Computed values

[r²SCAN] tantalum trialuminide (I4/mmm), D022 structure, in tension along [001], other stresses relaxed: stored elastic energy at 1% elongation = 1.4 meV/atom, stored elastic energy at 2.5% elongation = 8.4 meV/atom, stored elastic energy at 5% elongation = 32.2 meV/atom, stored elastic energy at 7.5% elongation = 69.5 meV/atom, stored elastic energy at 10% elongation = 118.3 meV/atom, stored elastic energy at 12.5% elongation = 176.7 meV/atom
[ωB97M-V without VV10//ωB97X-D3(BJ)] gaseous SiCl2BrI, name: bromodichloroiodosilane (remark: not checked against measurements): isotropic static electronic polarizability = 15.8 Å³
[HSE06 (relaxed in HSE06)] oxygen vacancy in amorphous indium–zinc oxide (In:Zn atomic ratio 2:1), sample #6, 168 atoms (remark: a learned potential made the glass; not checked against measurements): minimax barrier for long-range diffusion starting at the lowest-energy site, charge state +2 = 0.92 eV
[HSE06 on r²SCAN geometries] non-crystalline In–Ga–Zn oxide with [In]:[Ga]:[Zn] = 1:3:2, Ga atom (bonded to 4 O; 2.50 Å from the defect) at interstitial H (charge +1; as a hydroxyl; nearest metals Zn at 2.5 Å, In at 2.5 Å, Ga at 2.5 Å, Zn at 2.6 Å and In at 2.7 Å) (remark: such values missed their lab check; a learned potential made the glass): NQCC C_Q for Ga-71 = 15.5 MHz
[HSE06 on r²SCAN geometries] a-InGaZnO4 (low density, 4.75 g/cc), O atom (bonded to 1 Ga and 2 Zn at 1.85 to 1.95 Å), non-defective cell, melt-quench realization 8 (remark: such values missed their lab check; a learned potential made the glass): electric quadrupole coupling constant C_Q of the O-17 nucleus = 4.81 MHz
[harmonic transition-state theory on RPBE//rev-vdW-DF2] Al(Me-amd)I2(a) → AlI2(a) + Me-amd(a) over IrAl(110) with Al/Ir termination, Me-amd: N,N'-dimethylacetamidinate (remark: an adsorbate has partly split): log10 of the forward rate constant in s⁻¹ at 200 °C = 10.9, log10 of the forward rate constant in s⁻¹ at 300 °C = 11.3, log10 of the forward rate constant in s⁻¹ at 400 °C = 11.5
[r²SCAN+rVV10] freestanding ZrO2 membrane with (101) faces and 8 cation layers, derived from the polar oIII polymorph (Pca2_1), polar axis: c, adsorbed NH3: 3 per face, cell area: 37 Å² (remark: not checked against measurements; it may have no barrier to the lower form; sensitive to the arrangement of H; only metastable): ΔE_vac (P+ surface minus P− surface) = -1.87 eV, ionisation energy change ΔIE from the bare film (bulk band-edge reference, two-face average) = -1.66 eV
[HSE] NbNiSi (Pnma), relaxed using the r2SCAN functional, b the shortest axis and c the longest: ballistic-limit conductance per cross-sectional area, current crossing the (001) plane = 0.378 ×10¹⁵ S/m², ballistic-limit conductance per cross-sectional area, current crossing the (100) plane = 0.490 ×10¹⁵ S/m², ballistic-limit conductance per cross-sectional area, current crossing the (010) plane = 0.306 ×10¹⁵ S/m², ballistic-limit conductance per cross-sectional area, current crossing the (110) plane = 0.348 ×10¹⁵ S/m², ballistic-limit conductance per cross-sectional area, current crossing the (101) plane = 0.445 ×10¹⁵ S/m², ballistic-limit conductance per cross-sectional area, current crossing the (011) plane = 0.334 ×10¹⁵ S/m²
[ωB97M-V//ωB97X-D3(BJ)] the gas-phase dissociative ionization e⁻ + MoO2ClI → MoOClI + O⁺ + 2 e⁻ (remark: not checked against measurements): thermodynamic threshold energy at 0 K = 19.49 eV
[r²SCAN] polar orthorhombic (Pca21) ZrO2 with Mg on 3.12% of the cation sites and W on 3.12% of the cation sites, stress-free, one quasi-random Zr30MgWO64 cell, single domain, axis 1 the long one and 3 along the polarization as counted from fluorite (remark: not checked against measurements): stiffness matrix element C44 = 82 GPa, stiffness matrix element C55 = 76 GPa, stiffness matrix element C66 = 112 GPa
[LAK on r²SCAN geometries] amorphous Ga-Zn-O with Ga:Zn = 1:1, Ga atom (bonded to 4 O; 3.68 Å from the defect) at an O vacancy holding two H (charge 0; as two H on metals; the missing O was bonded to 2 Ga and 1 Zn; nearest metals Ga at 1.8 Å, Zn at 1.9 Å, Ga at 2.2 Å, Zn at 3.2 Å and Ga at 3.2 Å) (remark: such values missed their lab check; a learned potential made the glass): NQCC C_Q for Ga-71 = 17.8 MHz
[RPBE-D3//r²SCAN+rVV10] MgCp2 adsorbed on Si(111), with one CH3 on each top Si atom, coverage 0.87 per nm², intact (remark: not checked against measurements): E_ads (negative for stable adsorption) = -0.36 eV
[r²SCAN] low quartz (silicon(IV) oxide), nearest-neighbor V_Si–F_O pair, q = +1 (remark: such values missed their lab check; an unsure alignment): ΔEB(O 1s) w.r.t. perfect bulk (initial-state approx., 1 atom, 3.8 Å from defect center) = 0.32 eV, ΔEB(O 1s) w.r.t. perfect bulk (initial-state approx., 1 atom, 4.3 Å from defect center) = 0.52 eV, ΔEB(O 1s) w.r.t. perfect bulk (initial-state approx., 1 atom, 4.5 Å from defect center) = 0.53 eV, ΔEB(O 1s) w.r.t. perfect bulk (initial-state approx., 1 atom, 4.7 Å from defect center) = 0.42 eV, ΔEB(O 1s) w.r.t. perfect bulk (initial-state approx., 1 atom, 4.8 Å from defect center) = 3.29 eV
[r²SCAN+rVV10] wurtzite AlN with charge-compensating vacancies on 4.17% of cation sites and 4.17% of N sites, unstressed, Al46N46 simulation cell, polarization switching of 48 f.u. along the lowest unconstrained path identified (remark: not checked against measurements): ferroelectric switching barrier = 53.3 meV per formula unit
[PW6B95-D3(BJ)//ωB97X-D3(BJ)] reactant complex of the gas-phase protolysis Ni(tmeda)Cl2 + HCOOH → Ni(tmeda)(HCOO)Cl + HCl, triplet; tmeda: tetramethylethylenediamine (remark: not checked against measurements): ΔH(298 K) relative to separated reactants = -62.2 kJ mol⁻¹
[detailed balance with unit sticking on r²SCAN+rVV10//rev-vdW-DF2] WCl5* on W(110) (remark: the same calculation in rev-vdW-DF2 missed its lab check on binding energies; some starts fell apart, so it may be short-lived): log10(kd/s⁻¹) for desorption at 200 °C = -46.4, log10(kd/s⁻¹) for desorption at 300 °C = -35.2, log10(kd/s⁻¹) for desorption at 400 °C = -27.3
[HSE06 on r²SCAN geometries] B-doped Si3Ge (P-4m2, 1.5×10²¹ cm⁻³, 4.17% of Si sites substituted), ordered alloy, periodic array of neutral dopants, site beside 4 Si, at the undoped r2SCAN lattice, site symmetry -42m, no spin-orbit coupling (remark: not checked against measurements): calculated undoped host band gap = 0.905 eV
[B2GP-PLYP-D3(BJ)//ωB97X-D3(BJ)] gas-phase reaction e + PH2(SH) → SH⁺ + PH2 + 2e (remark: not checked against measurements): thermodynamic threshold energy at 0 K = 13.00 eV
[HISS] interstitial H near the interface of Si3N4 on the polar faces of GaN, in a-Si3N4, 1.8 Å from the Si3N4/GaN(000-1) interface (N face, interface 2), bound to 1 N for q = +1 and 1 Si for q = -1 (remark: one site in one model; its depth differs with its charge; the same calculation in HSE06 missed its lab check): Fermi level position above the GaN VBM where the stable charge state changes between +1 and -1 = 3.90 eV
[HSE06-D3(BJ)//r²SCAN+rVV10] otherwise hydrogen-covered Si0.5Ge0.5(001)-(2×1) surface, epitaxially strained to the Si lattice parameter (−2.0%), reaction SiH2Cl2(g) → SiH2Cl* + Cl* (dissociative adsorption) at the two atoms of one dimer (bare Si and bare Si), A = 2.36 nm² per surface cell (remark: r2SCAN+rVV10 missed its lab check on barriers; one random arrangement of the alloy): activation energy from the adsorbed state = 0.04 eV, saddle-point energy relative to the separated reactants = -0.50 eV, reverse activation energy = 2.06 eV, effective energy barrier (largest climb from any state to any later state on the path) = 0.04 eV
[r²SCAN+rVV10] Si3N4 with an amorphous structure, reaction Si-N + HCl → Si-Cl + H-N of one molecule with one Si-N bond, product side, one reacting bond of 1.65 Å picked for a low-energy TS, attacked Si centre bearing 4 N, departing N bearing 3 Si at 118° and 132° to the reacting bond (remark: a learned potential made the glass; the molecule falls apart with no barrier; the attacked bond doesn't fully break): net charge on the attacked Si by Bader partitioning = 3.07 e, q_Bader(leaving N) = -2.03 e, QTAIM charge of the molecule's Cl atom = -0.76 e, Bader charge q(H) of the transferred atom = 0.42 e
[optB88-vdW//rev-vdW-DF2] cyclo[CH2CH2CH2CHCHCH] adsorbed on Si-terminated C54-TiSi2(111) (remark: the same calculation in rev-vdW-DF2 missed its lab check): energy of formation from CH4(g) and H2(g) = 5.00 eV
[ωB97M-V//r²SCAN+rVV10] OH-terminated amorphous HfO2 (6.7 OH nm⁻²), reaction HfCl4 → HfCl3* + Cl* at a full inhibitor layer of butylphosphonic acid (bound by BuPO3H2 + OH* → PC4H10O3* + H2O; 3.3 per nm²), A = 1.19 nm² per cell (remark: not checked against measurements; a lower path may exist; one patch of a glass that a learned potential made; the top may be a constrained point on the way into the layer): ETS − E(separated reactants) = -0.40 eV, ΔETS, inhibited minus uninhibited surface, each at its best site = 2.15 eV
[LAK on r²SCAN geometries] non-crystalline In–Ga–Zn oxide with [In]:[Ga]:[Zn] = 5:1:6, O atom (bonded to 2 In and 2 Zn; 3.04 Å from the defect) at an O vacancy (charge 0; the missing O was bonded to 3 In; nearest metals In at 1.3 Å, In at 2.2 Å, In at 3.0 Å, Zn at 3.3 Å and In at 3.3 Å) (remark: such values missed their lab check; a learned potential made the glass; includes a lasting rearrangement of the glass): electric quadrupole coupling constant C_Q of the O-17 nucleus = -1.59 MHz